Simulation summary

methylated amorphous SiO2 with 2.8 Si-CH3/nm² and 1.4 OH/nm² (model of SiOCH), reaction O-H* + MoCp2H2 → O-MoH(C5H5)2* + H2 (MoCp2H2 = bis(cyclopentadienyl)dihydridomolybdenum), 1.45 nm² cell, gas at 10 Pa
functional: transition-state theory on optB88-vdW//r2SCAN+rVV10
remark: r2SCAN+rVV10 missed its lab check on sticking probabilities; one patch of a glass that a learned potential made; the slab may have a lower form; with estimated vibrations
Arrhenius parameter E_a for the rate constant from the adsorbed state at 250 °C: 1.67 eV
log10[k(250 °C)/s⁻¹] for the adsorbed precursor state reacting: -3.8
common logarithm of the rate coefficient for the reverse process (per second) at 250 °C: -3.2
log10 of the reactive uptake coefficient at 250 °C: -12.1

amorphous Si3N4 with 4.3 NH2 and 4.3 NH per nm², reaction [C2H3O2]* + Ru(cymene)(chd) → [C2H3O2]Ru(cymene)* + chd (Ru(cymene)(chd) = (1,3-cyclohexadiene)(p-cymene)ruthenium) at a full inhibitor layer of acetic acid (bound by AcOH + NH2* → C2H3O2* + NH3; 4.3 per nm²), 1.16 nm² cell, gas at 10 Pa
functional: transition-state theory on optB88-vdW//r2SCAN+rVV10
remark: not checked against measurements; from a constrained structure, not a true saddle; its edge-sharing tetrahedra may be unusually reactive; one patch of a glass that a learned potential made; the slab has a lower form; the true top may be higher; with estimated vibrations
Arrhenius parameter E_a for the rate constant from the adsorbed state at 250 °C: 3.32 eV
log10[k(250 °C)/s⁻¹] for the adsorbed precursor state reacting: -17.7
log10 of the reactive uptake coefficient at 250 °C: -25.9